Computed values

## hydroxylated (101) face of α-cristobalite SiO2 with 4.9 OH nm⁻² present as single silanols, band of the O-H stretch of OH bonded to Hf and Zr (one mode per cell) at the reacting site after the step Zr-O-H* + Hf(NMe2)4 → Zr-O-Hf(NMe2)3* + HNMe2 (earlier: ZrCl4 binds at O-H and loses Cl as HCl, then H2O replaces the grafted group's Cl with OH, releasing HCl (three times)), lateral cell size 1.6 nm²
r²SCAN+rVV10 results
remark: the product may have lower forms
average length of the stretching bonds: 0.960 angstrom
interatomic force constant along the bond axis, from the Cartesian Hessian: 50.2 eV/Å²